We ran TASK on an O vacancy near the interface of monoclinic HfO2(001) on amorphous SiO2 (2.0 Å into the amorphous SiO2 from interface 1) (remark: one site in one model; a nearby site is lower; a lower state of another sort isn't counted; the same calculation in HSE06 missed its lab check) and found that its thermodynamic transition level ε(+2/0) referenced to the valence band maximum of monoclinic HfO2 is 3.32 eV.